Calculated properties

compound, symmetry, method, density of states within about 0.2 eV of the Fermi energy [states/eV per atom], average vF [10⁵ m/s]
MgPdGa, I4mm, rev-vdW-DF2, 0.283, 8.630